Computed values

GGA-PBEsol run on WAlC2 in P3m1 (remark: without LO-TO splitting) finished: highest zone-center phonon frequency = 787 cm⁻¹
GGA-PBEsol run on LiOsF6 in P312 (remark: without LO-TO splitting) finished: highest zone-center phonon frequency = 668 cm⁻¹
GGA-PBEsol run on W5Ti3 in Pm (remark: without LO-TO splitting) finished: highest zone-center phonon frequency = 319 cm⁻¹
GGA-PBEsol run on Fe2As2O7 in C2/m (remark: without LO-TO splitting) finished: highest zone-center phonon frequency = 849 cm⁻¹
r²SCAN run on Cu2CdSnSSe3 in Cm (remark: without LO-TO splitting) finished: highest zone-center phonon frequency = 309 cm⁻¹
GGA-PBEsol run on Mg2GaPN4 in Pmn21, (001) biaxial strain, ε∥ = +1.6%, ε⊥ = 0 (remark: without LO-TO splitting) finished: highest zone-center phonon frequency = 901 cm⁻¹
r²SCAN+rVV10 run on Sn3TeSe5 in R3, (0001) biaxial strain, ε∥ = +1.5%, ε⊥ = 0 (remark: without LO-TO splitting) finished: highest zone-center phonon frequency = 233 cm⁻¹
GGA-PBEsol run on GaAlInB2N5 in Cm, (001) in-plane biaxial strain of -1.6% (remark: without LO-TO splitting) finished: highest zone-center phonon frequency = 1017 cm⁻¹
r²SCAN run on Mg2STe in R3m (remark: without LO-TO splitting) finished: highest zone-center phonon frequency = 374 cm⁻¹
HSE run on YSeO in Cmce (remark: without LO-TO splitting) finished: highest zone-center phonon frequency = 543 cm⁻¹
SevenNet-l3i5 (machine-learned potential) run on Ca4SeTe3 in Cmmm (remark: without LO-TO splitting) finished: highest zone-center phonon frequency = 222 cm⁻¹
GGA-PBEsol run on NaCuHgSnSe4 in I-4, (110) biaxial strain, ε∥ = +2.4%, ε⊥ = 0 (remark: without LO-TO splitting) finished: highest zone-center phonon frequency = 201 cm⁻¹
HSE run on MgCu2Ga in P4/mmm, +1.2% shear strain between [100] and [001] (remark: without LO-TO splitting) finished: highest zone-center phonon frequency = 288 cm⁻¹
PET-MAD-S 1.6 (machine-learned potential) run on PtAl5 in I4/mcm (remark: without LO-TO splitting) finished: highest zone-center phonon frequency = 471 cm⁻¹
GGA-PBEsol run on Sr2Ru4Si2AsP in Amm2, uniaxial strain ε = -2% along [010] (remark: without LO-TO splitting) finished: highest zone-center phonon frequency = 401 cm⁻¹
GGA-PBEsol run on PbTa2O6 in P4/mmm, +2.25% uniaxial strain along [001], other dimensions held (remark: without LO-TO splitting) finished: highest zone-center phonon frequency = 808 cm⁻¹